Calculated properties

crystal  symmetry  theory  result
Re3Te4Br  P-1  r2SCAN+rVV10  mean atoms-in-molecules (AIM) charge on Re 0.37 e; mean atoms-in-molecules (AIM) charge on Te -0.15 e; mean atoms-in-molecules (AIM) charge on Br -0.53 e
TiNbAu4  P4/mmm  DFT (r2SCAN)  mean atoms-in-molecules (AIM) charge on Ti 1.43 e; mean atoms-in-molecules (AIM) charge on Nb 1.17 e; mean atoms-in-molecules (AIM) charge on Au -0.65 e
Rb2Cd3SnP4  Cm  r2SCAN+rVV10  mean atoms-in-molecules (AIM) charge on Rb 0.77 e; mean atoms-in-molecules (AIM) charge on Cd 0.56 e; mean atoms-in-molecules (AIM) charge on Sn 0.95 e; mean atoms-in-molecules (AIM) charge on P -1.04 e
KTl2MoCl6  R-3m  r2SCAN+U+rVV10  mean atoms-in-molecules (AIM) charge on K 0.87 e; mean atoms-in-molecules (AIM) charge on Tl 0.77 e; mean atoms-in-molecules (AIM) charge on Mo 1.74 e; mean atoms-in-molecules (AIM) charge on Cl -0.69 e
Fe2Ni3Ir5  C2/m  DFT (r2SCAN)  mean atoms-in-molecules (AIM) charge on Fe 0.71 e; mean atoms-in-molecules (AIM) charge on Ni 0.17 e; mean atoms-in-molecules (AIM) charge on Ir -0.39 e
In2Se5  C2/m  r2SCAN+rVV10  mean atoms-in-molecules (AIM) charge on In 1.11 e; mean atoms-in-molecules (AIM) charge on Se -0.45 e
MgH4S2I2  Cmm2  r2SCAN+rVV10  mean atoms-in-molecules (AIM) charge on Mg 1.69 e; mean atoms-in-molecules (AIM) charge on H 0.05 e; mean atoms-in-molecules (AIM) charge on S -0.15 e; mean atoms-in-molecules (AIM) charge on I -0.78 e
La6Bi3SbSe2  C2/m  r2SCAN+rVV10  mean atoms-in-molecules (AIM) charge on La 1.56 e; mean atoms-in-molecules (AIM) charge on Bi -1.59 e; mean atoms-in-molecules (AIM) charge on Sb -1.70 e; mean atoms-in-molecules (AIM) charge on Se -1.45 e
Ca2Zn3Ga5  P-4m2  DFT (r2SCAN)  mean atoms-in-molecules (AIM) charge on Ca 1.39 e; mean atoms-in-molecules (AIM) charge on Zn -0.35 e; mean atoms-in-molecules (AIM) charge on Ga -0.35 e
Y8C3As2  C2/m  DFT (r2SCAN)  mean atoms-in-molecules (AIM) charge on Y 1.47 e; mean atoms-in-molecules (AIM) charge on C -2.49 e; mean atoms-in-molecules (AIM) charge on As -2.13 e
Cs3As  P63cm  r2SCAN+rVV10  mean atoms-in-molecules (AIM) charge on Cs 0.62 e; mean atoms-in-molecules (AIM) charge on As -1.86 e
CsSbBr4  P2_1/c  r2SCAN+rVV10  mean atoms-in-molecules (AIM) charge on Cs 0.86 e; mean atoms-in-molecules (AIM) charge on Sb 1.40 e; mean atoms-in-molecules (AIM) charge on Br -0.57 e
Ca3In3Ga8  Immm  DFT (r2SCAN)  mean atoms-in-molecules (AIM) charge on Ca 1.37 e; mean atoms-in-molecules (AIM) charge on In -0.21 e; mean atoms-in-molecules (AIM) charge on Ga -0.44 e
Bi2NiSnO6  P2_1/c  r2SCAN+U  mean atoms-in-molecules (AIM) charge on Bi 1.95 e; mean atoms-in-molecules (AIM) charge on Ni 1.35 e; mean atoms-in-molecules (AIM) charge on Sn 2.52 e; mean atoms-in-molecules (AIM) charge on O -1.30 e
Hf6NbIr5  Cmmm  DFT (r2SCAN)  mean atoms-in-molecules (AIM) charge on Hf 1.61 e; mean atoms-in-molecules (AIM) charge on Nb -0.30 e; mean atoms-in-molecules (AIM) charge on Ir -1.87 e
Co4Si5  P2_1/m  DFT (r2SCAN)  mean atoms-in-molecules (AIM) charge on Co -0.64 e; mean atoms-in-molecules (AIM) charge on Si 0.51 e